| formula | symmetry | case | functional | remark | density of electronic states g(E) within roughly 0.4 eV on either side of the Fermi level [states/eV per atom] |
|---|---|---|---|---|---|
| Mo1 Si1 Ti1 | Pnma | - | r2SCAN+D3(BJ)-ATM | - | 0.480 |
| Ga1 In1 La3 Ni4 | Cm | - | GGA-PBEsol | doubtful: the average over energy may be far from the value at the Fermi level itself, and can even change the other way | 0.789 |
| Mg1 Sc1 Zr1 | P4/nmm | neutral antisite Zr on the Sc sublattice, supercell size: 24 atoms | GGA-PBEsol | - | 0.941 |
| Ni4 Ru1 | I4/m | neutral C interstitial, supercell size: 30 atoms | OFR2 | doubtful: the average over energy may be far from the value at the Fermi level itself, and can even change the other way | 1.468 |